First-principles data

formula	space group	case	theory	minimum principal value of the onsite force-constant tensor Φii of the gallium atom [eV/Å²]	middle eigenvalue of the on-site force-constant matrix of Ga [eV/Å²]	largest eigenvalue of the on-site force-constant matrix of Ga [eV/Å²]
wurtzite BeO	P63mc	Ga on Be's site, charge -1	HSE06	12.3	12.3	14.7